bare Ir(111) surface, surface Ir atom (bonded to 9 Ir, and to 2 C of the adsorbate; 0.1 Å above the adsorbate-free surface's top heavy atom; one of 2 alike) beside intact adsorbed benzene, coverage 0.98 per nm²
functional: PBEsol ΔSCF on r2SCAN+rVV10 geometries
remark: its lab check passed, but had no case like this
core-level Ir 4f7/2 binding energy (from the Fermi level, calibrated to one measured line): 60.63 eV
core-level Ir 4f7/2 binding-energy shift (relative to the substrate's own line): -0.17 eV